First-principles data

r²SCAN gives P on Sb's site at the Ga core of the 30° Shockley partial in gallium antimonide (GaSb) (space group F-43m) (Burgers vector 1/6⟨112⟩, line along ⟨110⟩, glide plane (111), core structure: glide set, with its core atoms paired along the line, one defect per 17.3 Å of line) a d_min(P–X) in bulk, X = any neighboring atom, charge state 0 of 2.43 Å, a Lowdin charge of P, bulk defect in charge state 0 of -0.05 e and a V_rel in bulk (charge state 0) of -19.8 Å³.
r²SCAN predicts that P on Ga's site at the Ga core of the 30° Shockley partial in GaAs (space group F-43m) (Burgers vector 1/6⟨112⟩, line along ⟨110⟩, glide plane (111), core structure: glide set, with its core atoms paired along the line, one defect per 16.0 Å of line) has a shortest bond length of P at the dislocation core in the +2 charge state of 2.34 Å, a Loewdin partial charge of the phosphorus atom at the dislocation core, for overall defect charge +2 of 0.19 e, a separation between the most favourable binding site and the centre of the dislocation core in charge state +2 of 0.8 Å and an excess Voronoi volume of its most stable site in the clean dislocation core, for charge state +2 of -0.4 %.